* BaIn2Sn8 (C2/m), 119Sn Mössbauer spectrum: r²SCAN average Mössbauer isomer shift (IS) referenced to CaSnO₃ or SnO₂ 2.56 mm/s
* Pt12 Sn3 Ta1 (P4/mmm), tin-119 Mössbauer spectra: r²SCAN average Mössbauer isomer shift (IS) referenced to CaSnO₃ or SnO₂ 1.38 mm/s